[r²SCAN] cubic AuLi2Ge [F-43m], after r2SCAN structural relaxation: Sharvin conductance per unit area through the (001) plane = 0.681 ×10¹⁵ S/m², Sharvin conductance per unit area through the (110) plane = 0.677 ×10¹⁵ S/m², Sharvin conductance per unit area through the (111) plane = 0.691 ×10¹⁵ S/m²
[r²SCAN] orthorhombic Ir2Lu3Ge3 [Cmcm], crystal structure from r²SCAN, cell edges a, b, c in order of increasing length: Sharvin conductance per unit area through the (111) plane = 0.363 ×10¹⁵ S/m²
[HSE] tetragonal AuNa2 [I4/mcm], after r2SCAN structural relaxation: Sharvin conductance per unit area through the (001) plane = 0.669 ×10¹⁵ S/m², Sharvin conductance per unit area through the (100) plane = 0.372 ×10¹⁵ S/m², Sharvin conductance per unit area through the (110) plane = 0.330 ×10¹⁵ S/m², Sharvin conductance per unit area through the (101) plane = 0.586 ×10¹⁵ S/m², Sharvin conductance per unit area through the (111) plane = 0.542 ×10¹⁵ S/m²
[r2SCAN+SOC] orthorhombic RuYB2 [Pnma], relaxed using the r2SCAN functional, b the shortest axis and c the longest: Sharvin conductance per unit area through the (001) plane = 0.291 ×10¹⁵ S/m², Sharvin conductance per unit area through the (100) plane = 0.306 ×10¹⁵ S/m², Sharvin conductance per unit area through the (010) plane = 0.337 ×10¹⁵ S/m², Sharvin conductance per unit area through the (110) plane = 0.313 ×10¹⁵ S/m², Sharvin conductance per unit area through the (101) plane = 0.308 ×10¹⁵ S/m², Sharvin conductance per unit area through the (011) plane = 0.325 ×10¹⁵ S/m²
[r²SCAN] orthorhombic InCa2N [Cmcm], r2SCAN-relaxed structure, a < c < b: Sharvin conductance per unit area through the (001) plane = 0.208 ×10¹⁵ S/m², Sharvin conductance per unit area through the (100) plane = 0.337 ×10¹⁵ S/m², Sharvin conductance per unit area through the (010) plane = 0.0298 ×10¹⁵ S/m², Sharvin conductance per unit area through the (110) plane = 0.332 ×10¹⁵ S/m², Sharvin conductance per unit area through the (101) plane = 0.316 ×10¹⁵ S/m², Sharvin conductance per unit area through the (011) plane = 0.204 ×10¹⁵ S/m²
[r²SCAN] hexagonal TlMgY [P-62m], after r2SCAN structural relaxation: Sharvin conductance per unit area through the (0001) plane = 0.0885 ×10¹⁵ S/m², Sharvin conductance per unit area through the (10-10) plane = 0.0444 ×10¹⁵ S/m², Sharvin conductance per unit area through the (11-20) plane = 0.0438 ×10¹⁵ S/m², Sharvin conductance per unit area through the (10-11) plane = 0.0788 ×10¹⁵ S/m²
[RPBE] orthorhombic Pd2Nb [Immm] (remark: not checked against measurements): Sharvin conductance per unit area through the (111) plane = 0.971 ×10¹⁵ S/m², direction-averaged specific Sharvin conductance = 0.851 ×10¹⁵ S/m²
[r²SCAN] tetragonal Os2LuSi2 [I4/mmm], after r2SCAN structural relaxation: Sharvin conductance per unit area through the (001) plane = 0.688 ×10¹⁵ S/m², Sharvin conductance per unit area through the (100) plane = 0.596 ×10¹⁵ S/m², Sharvin conductance per unit area through the (110) plane = 0.565 ×10¹⁵ S/m², Sharvin conductance per unit area through the (101) plane = 0.621 ×10¹⁵ S/m², Sharvin conductance per unit area through the (111) plane = 0.574 ×10¹⁵ S/m²
[LAK] rhombohedral GaCu2Sr [R-3m], after r2SCAN structural relaxation: Sharvin conductance per unit area through the (0001) plane = 0.222 ×10¹⁵ S/m², Sharvin conductance per unit area through the (10-10) plane = 0.730 ×10¹⁵ S/m², Sharvin conductance per unit area through the (11-20) plane = 0.716 ×10¹⁵ S/m², Sharvin conductance per unit area through the (10-11) plane = 0.711 ×10¹⁵ S/m²
[r²SCAN] rhombohedral ZrBr (zirconium monobromide) [R-3m], after r2SCAN structural relaxation (remark: without dispersion, so weakly bound layers or chains may lie too far apart; its Fermi surface is small, so slight doping could change this greatly; it has a gap, or nearly one, in some functional, so may be no metal): Sharvin conductance per unit area through the (0001) plane = 0.00276 ×10¹⁵ S/m², Sharvin conductance per unit area through the (10-10) plane = 0.0260 ×10¹⁵ S/m², Sharvin conductance per unit area through the (11-20) plane = 0.0258 ×10¹⁵ S/m², Sharvin conductance per unit area through the (10-11) plane = 0.0258 ×10¹⁵ S/m²
[GGA-PBEsol] orthorhombic ZnPdSc [Cmcm], r2SCAN-relaxed structure, a < c < b: Sharvin conductance per unit area through the (111) plane = 0.623 ×10¹⁵ S/m²
[GGA-PBEsol] SrAlGe [P-6m2], r2SCAN structure (remark: the lattice has imaginary phonons at 295 K in one or more functionals): Sharvin conductance per unit area through the (0001) plane = 0.320 ×10¹⁵ S/m², Sharvin conductance per unit area through the (10-10) plane = 0.431 ×10¹⁵ S/m², Sharvin conductance per unit area through the (11-20) plane = 0.428 ×10¹⁵ S/m², Sharvin conductance per unit area through the (10-11) plane = 0.405 ×10¹⁵ S/m²
[r²SCAN] tetragonal Ni11Zr9 [I4/m], after r2SCAN structural relaxation: Sharvin conductance per unit area through the (001) plane = 0.288 ×10¹⁵ S/m², Sharvin conductance per unit area through the (100) plane = 0.299 ×10¹⁵ S/m², Sharvin conductance per unit area through the (110) plane = 0.299 ×10¹⁵ S/m², Sharvin conductance per unit area through the (101) plane = 0.294 ×10¹⁵ S/m², Sharvin conductance per unit area through the (111) plane = 0.294 ×10¹⁵ S/m²
[GGA-PBEsol] digenite (Cu9S5), after r2SCAN structural relaxation: Sharvin conductance per unit area through the (0001) plane = 0.161 ×10¹⁵ S/m², Sharvin conductance per unit area through the (10-10) plane = 0.288 ×10¹⁵ S/m², Sharvin conductance per unit area through the (11-20) plane = 0.283 ×10¹⁵ S/m², Sharvin conductance per unit area through the (10-11) plane = 0.286 ×10¹⁵ S/m²
[GGA-PBEsol] cubic Os4LaSb12 [Im-3], after r2SCAN structural relaxation: Sharvin conductance per unit area through the (001) plane = 0.210 ×10¹⁵ S/m², Sharvin conductance per unit area through the (110) plane = 0.217 ×10¹⁵ S/m², Sharvin conductance per unit area through the (111) plane = 0.223 ×10¹⁵ S/m²
[HSE] tetragonal Sn2Ni2La [P4/nmm], after r2SCAN structural relaxation: Sharvin conductance per unit area through the (001) plane = 0.456 ×10¹⁵ S/m², Sharvin conductance per unit area through the (100) plane = 0.579 ×10¹⁵ S/m², Sharvin conductance per unit area through the (110) plane = 0.597 ×10¹⁵ S/m², Sharvin conductance per unit area through the (101) plane = 0.584 ×10¹⁵ S/m², Sharvin conductance per unit area through the (111) plane = 0.592 ×10¹⁵ S/m²
[LAK] tetragonal Ni2BaP2 [I4/mmm], after r2SCAN structural relaxation: Sharvin conductance per unit area through the (001) plane = 0.353 ×10¹⁵ S/m², Sharvin conductance per unit area through the (100) plane = 0.822 ×10¹⁵ S/m², Sharvin conductance per unit area through the (110) plane = 0.816 ×10¹⁵ S/m², Sharvin conductance per unit area through the (101) plane = 0.799 ×10¹⁵ S/m², Sharvin conductance per unit area through the (111) plane = 0.803 ×10¹⁵ S/m²
[r²SCAN] Ca [Im-3m], r2SCAN structure (remark: the lattice has imaginary phonons at 295 K in one or more functionals): Sharvin conductance per unit area through the (001) plane = 0.700 ×10¹⁵ S/m², Sharvin conductance per unit area through the (110) plane = 0.683 ×10¹⁵ S/m², Sharvin conductance per unit area through the (111) plane = 0.658 ×10¹⁵ S/m²
[HSE] orthorhombic SnNi3 [Pmmn], a < b setting (remark: not checked against measurements; this method has a lower state, which isn't used): Sharvin conductance per unit area through the (001) plane = 0.780 ×10¹⁵ S/m², Sharvin conductance per unit area through the (100) plane = 0.785 ×10¹⁵ S/m², Sharvin conductance per unit area through the (010) plane = 0.685 ×10¹⁵ S/m², Sharvin conductance per unit area through the (110) plane = 0.772 ×10¹⁵ S/m², Sharvin conductance per unit area through the (101) plane = 0.829 ×10¹⁵ S/m², Sharvin conductance per unit area through the (011) plane = 0.715 ×10¹⁵ S/m²
[LAK] cubic PdMgLiSb [F-43m], after r2SCAN structural relaxation (remark: the lattice has imaginary phonons at 295 K in one or more functionals): Sharvin conductance per unit area through the (001) plane = 0.131 ×10¹⁵ S/m², Sharvin conductance per unit area through the (110) plane = 0.131 ×10¹⁵ S/m², Sharvin conductance per unit area through the (111) plane = 0.131 ×10¹⁵ S/m²
[r2SCAN+SOC] CrB-type molybdenum monoboride (remark: not checked against measurements): Sharvin conductance per unit area through the (111) plane = 1.04 ×10¹⁵ S/m², direction-averaged specific Sharvin conductance = 1.03 ×10¹⁵ S/m²
[LAK] CrB-type niobium monoboride (remark: not checked against measurements): Sharvin conductance per unit area through the (111) plane = 0.503 ×10¹⁵ S/m², direction-averaged specific Sharvin conductance = 0.520 ×10¹⁵ S/m²
[HSE] CsCl-type AgLa, after r2SCAN structural relaxation (remark: the lattice has imaginary phonons at 295 K in one or more functionals): Sharvin conductance per unit area through the (001) plane = 0.553 ×10¹⁵ S/m², Sharvin conductance per unit area through the (110) plane = 0.599 ×10¹⁵ S/m², Sharvin conductance per unit area through the (111) plane = 0.629 ×10¹⁵ S/m²
[r2SCAN+SOC] tetragonal Pd5MgP [P4/mmm] (remark: not checked against measurements): Sharvin conductance per unit area through the (001) plane = 0.449 ×10¹⁵ S/m², Sharvin conductance per unit area through the (100) plane = 0.334 ×10¹⁵ S/m², Sharvin conductance per unit area through the (110) plane = 0.357 ×10¹⁵ S/m², Sharvin conductance per unit area through the (101) plane = 0.402 ×10¹⁵ S/m², Sharvin conductance per unit area through the (111) plane = 0.398 ×10¹⁵ S/m², direction-averaged specific Sharvin conductance = 0.406 ×10¹⁵ S/m²